Simulation summary

r2SCAN predicts that Ta3NbGe2C2 in P3m1 has an orbital-resolved DOS at E_F for Ta 5d (eV⁻¹ per Ta atom) of 0.38, an orbital-resolved DOS at E_F for Nb 4d (eV⁻¹ per Nb atom) of 0.48, an orbital-resolved DOS at E_F for Ge 4s (eV⁻¹ per Ge atom) of 0.024, an orbital-resolved DOS at E_F for Ge 4p (eV⁻¹ per Ge atom) of 0.24 and an orbital-resolved DOS at E_F for C 2p (eV⁻¹ per C atom) of 0.085.

r2SCAN predicts that PtAu2Sn2Sb2 in C2/m, monoclinic has an orbital-resolved DOS at E_F for Pt 5d (eV⁻¹ per Pt atom) of 0.27, an orbital-resolved DOS at E_F for Au 5d (eV⁻¹ per Au atom) of 0.11, an orbital-resolved DOS at E_F for Sn 5s (eV⁻¹ per Sn atom) of 0.086, an orbital-resolved DOS at E_F for Sn 5p (eV⁻¹ per Sn atom) of 0.49, an orbital-resolved DOS at E_F for Sb 5s (eV⁻¹ per Sb atom) of 0.078 and an orbital-resolved DOS at E_F for Sb 5p (eV⁻¹ per Sb atom) of 0.50.

r2SCAN gives Sc5HfZn4 in P4/mmm an orbital-resolved DOS at E_F for Sc 3d (eV⁻¹ per Sc atom) of 1.09, an orbital-resolved DOS at E_F for Hf 5d (eV⁻¹ per Hf atom) of 1.12 and an orbital-resolved DOS at E_F for Zn 3d (eV⁻¹ per Zn atom) of 0.019.

r2SCAN predicts that CaAuIn2 in Cmcm, orthorhombic has an orbital-resolved DOS at E_F for Ca 3d (eV⁻¹ per Ca atom) of 0.29, an orbital-resolved DOS at E_F for Au 5d (eV⁻¹ per Au atom) of 0.045, an orbital-resolved DOS at E_F for In 5s (eV⁻¹ per In atom) of 0.046 and an orbital-resolved DOS at E_F for In 5p (eV⁻¹ per In atom) of 0.26.

r2SCAN predicts that WMoNi2P4 in P-6m2, hexagonal has an orbital-resolved DOS at E_F for W 5d (eV⁻¹ per W atom) of 0.30, an orbital-resolved DOS at E_F for Mo 4d (eV⁻¹ per Mo atom) of 0.37, an orbital-resolved DOS at E_F for Ni 3d (eV⁻¹ per Ni atom) of 0.30 and an orbital-resolved DOS at E_F for P 3p (eV⁻¹ per P atom) of 0.12.

r2SCAN predicts that Nb2Mn4Zn3C3 in C2/c, monoclinic has an orbital-resolved DOS at E_F for Nb 4d (eV⁻¹ per Nb atom) of 0.52, an orbital-resolved DOS at E_F for Mn 3d (eV⁻¹ per Mn atom) of 0.51, an orbital-resolved DOS at E_F for Zn 3d (eV⁻¹ per Zn atom) of 0.011 and an orbital-resolved DOS at E_F for C 2p (eV⁻¹ per C atom) of 0.11.

r2SCAN predicts that PtSbAs in P2_1/c, monoclinic has an orbital-resolved DOS at E_F for Pt 5d (eV⁻¹ per Pt atom) of 0.077, an orbital-resolved DOS at E_F for Sb 5s (eV⁻¹ per Sb atom) of 0.028, an orbital-resolved DOS at E_F for Sb 5p (eV⁻¹ per Sb atom) of 0.13, an orbital-resolved DOS at E_F for As 4s (eV⁻¹ per As atom) of 0.021 and an orbital-resolved DOS at E_F for As 4p (eV⁻¹ per As atom) of 0.13.

r2SCAN predicts that Sr2Mg16In in R3m, rhombohedral has an orbital-resolved DOS at E_F for Sr 4d (eV⁻¹ per Sr atom) of 1.01, an orbital-resolved DOS at E_F for In 5s (eV⁻¹ per In atom) of 0.050 and an orbital-resolved DOS at E_F for In 5p (eV⁻¹ per In atom) of 0.57.

r2SCAN gives NiCuGaAl in F-43m, cubic an orbital-resolved DOS at E_F for Ni 3d (eV⁻¹ per Ni atom) of 0.26, an orbital-resolved DOS at E_F for Cu 3d (eV⁻¹ per Cu atom) of 0.061, an orbital-resolved DOS at E_F for Ga 4s (eV⁻¹ per Ga atom) of 0.043, an orbital-resolved DOS at E_F for Ga 4p (eV⁻¹ per Ga atom) of 0.23 and an orbital-resolved DOS at E_F for Al 3p (eV⁻¹ per Al atom) of 0.17.

r2SCAN predicts that ScZrC in C2/m has an orbital-resolved DOS at E_F for Sc 3d (eV⁻¹ per Sc atom) of 0.71, an orbital-resolved DOS at E_F for Zr 4d (eV⁻¹ per Zr atom) of 0.99 and an orbital-resolved DOS at E_F for C 2p (eV⁻¹ per C atom) of 0.082.

r2SCAN predicts that Hf3Co4As4 in Pm, monoclinic has an orbital-resolved DOS at E_F for Hf 5d (eV⁻¹ per Hf atom) of 0.31, an orbital-resolved DOS at E_F for Co 3d (eV⁻¹ per Co atom) of 0.59, an orbital-resolved DOS at E_F for As 4s (eV⁻¹ per As atom) of 0.009 and an orbital-resolved DOS at E_F for As 4p (eV⁻¹ per As atom) of 0.089.

r2SCAN gives CoNi8Rh4 in C2/m, monoclinic an orbital-resolved DOS at E_F for Co 3d (eV⁻¹ per Co atom) of 0.84, an orbital-resolved DOS at E_F for Ni 3d (eV⁻¹ per Ni atom) of 0.89 and an orbital-resolved DOS at E_F for Rh 4d (eV⁻¹ per Rh atom) of 0.79.

r2SCAN predicts that Ca8Pt2Ag in Cm, monoclinic has an orbital-resolved DOS at E_F for Ca 3d (eV⁻¹ per Ca atom) of 0.57, an orbital-resolved DOS at E_F for Pt 5d (eV⁻¹ per Pt atom) of 0.095 and an orbital-resolved DOS at E_F for Ag 4d (eV⁻¹ per Ag atom) of 0.027.

r2SCAN gives Sc2Pt9Sb in P4/mmm, tetragonal an orbital-resolved DOS at E_F for Sc 3d (eV⁻¹ per Sc atom) of 0.15, an orbital-resolved DOS at E_F for Pt 5d (eV⁻¹ per Pt atom) of 0.55, an orbital-resolved DOS at E_F for Sb 5s (eV⁻¹ per Sb atom) of 0.004 and an orbital-resolved DOS at E_F for Sb 5p (eV⁻¹ per Sb atom) of 0.17.

r2SCAN gives In2GaSn in Fm-3m, cubic an orbital-resolved DOS at E_F for In 5s (eV⁻¹ per In atom) of 0.12, an orbital-resolved DOS at E_F for In 5p (eV⁻¹ per In atom) of 0.26, an orbital-resolved DOS at E_F for Ga 4s (eV⁻¹ per Ga atom) of 0.067, an orbital-resolved DOS at E_F for Ga 4p (eV⁻¹ per Ga atom) of 0.43, an orbital-resolved DOS at E_F for Sn 5s (eV⁻¹ per Sn atom) of 0.081 and an orbital-resolved DOS at E_F for Sn 5p (eV⁻¹ per Sn atom) of 0.33.

r2SCAN predicts that MnPdAu2 in P4/mmm has an orbital-resolved DOS at E_F for Mn 3d (eV⁻¹ per Mn atom) of 0.18, an orbital-resolved DOS at E_F for Pd 4d (eV⁻¹ per Pd atom) of 0.21 and an orbital-resolved DOS at E_F for Au 5d (eV⁻¹ per Au atom) of 0.056.

r2SCAN predicts that CaEuPd4Tl2 in P-6m2, hexagonal has an orbital-resolved DOS at E_F for Ca 3d (eV⁻¹ per Ca atom) of 0.23, an orbital-resolved DOS at E_F for Eu 5d (eV⁻¹ per Eu atom) of 0.44, an orbital-resolved DOS at E_F for Eu 4f (eV⁻¹ per Eu atom) of 1.14, an orbital-resolved DOS at E_F for Pd 4d (eV⁻¹ per Pd atom) of 0.17, an orbital-resolved DOS at E_F for Tl 6s (eV⁻¹ per Tl atom) of 0.058 and an orbital-resolved DOS at E_F for Tl 6p (eV⁻¹ per Tl atom) of 0.56.

r2SCAN gives CaY5 in Amm2, orthorhombic an orbital-resolved DOS at E_F for Ca 3d (eV⁻¹ per Ca atom) of 0.39 and an orbital-resolved DOS at E_F for Y 4d (eV⁻¹ per Y atom) of 0.77.

r2SCAN predicts that Ta4AlP in P4/mcc, tetragonal has an orbital-resolved DOS at E_F for Ta 5d (eV⁻¹ per Ta atom) of 0.59, an orbital-resolved DOS at E_F for Al 3p (eV⁻¹ per Al atom) of 0.071 and an orbital-resolved DOS at E_F for P 3p (eV⁻¹ per P atom) of 0.047.

r2SCAN predicts that TiNi4As2 in P4_2/mnm, tetragonal has an orbital-resolved DOS at E_F for Ti 3d (eV⁻¹ per Ti atom) of 1.42, an orbital-resolved DOS at E_F for Ni 3d (eV⁻¹ per Ni atom) of 0.70, an orbital-resolved DOS at E_F for As 4s (eV⁻¹ per As atom) of 0.027 and an orbital-resolved DOS at E_F for As 4p (eV⁻¹ per As atom) of 0.23.

r2SCAN gives LaRh6As4 in P-6m2, hexagonal an orbital-resolved DOS at E_F for La 5d (eV⁻¹ per La atom) of 0.37, an orbital-resolved DOS at E_F for La 4f (eV⁻¹ per La atom) of 0.046, an orbital-resolved DOS at E_F for Rh 4d (eV⁻¹ per Rh atom) of 0.64, an orbital-resolved DOS at E_F for As 4s (eV⁻¹ per As atom) of 0.024 and an orbital-resolved DOS at E_F for As 4p (eV⁻¹ per As atom) of 0.27.

r2SCAN gives La2AgAu2 in P4/mbm, tetragonal an orbital-resolved DOS at E_F for La 5d (eV⁻¹ per La atom) of 1.28, an orbital-resolved DOS at E_F for La 4f (eV⁻¹ per La atom) of 0.15, an orbital-resolved DOS at E_F for Ag 4d (eV⁻¹ per Ag atom) of 0.045 and an orbital-resolved DOS at E_F for Au 5d (eV⁻¹ per Au atom) of 0.060.

r2SCAN predicts that Nb2MnGa3 in R-3m has an orbital-resolved DOS at E_F for Nb 4d (eV⁻¹ per Nb atom) of 0.64, an orbital-resolved DOS at E_F for Mn 3d (eV⁻¹ per Mn atom) of 0.68, an orbital-resolved DOS at E_F for Ga 4s (eV⁻¹ per Ga atom) of 0.012 and an orbital-resolved DOS at E_F for Ga 4p (eV⁻¹ per Ga atom) of 0.087.

r2SCAN gives WFe2B in Cmcm, orthorhombic an orbital-resolved DOS at E_F for W 5d (eV⁻¹ per W atom) of 0.51, an orbital-resolved DOS at E_F for Fe 3d (eV⁻¹ per Fe atom) of 0.49 and an orbital-resolved DOS at E_F for B 2p (eV⁻¹ per B atom) of 0.12.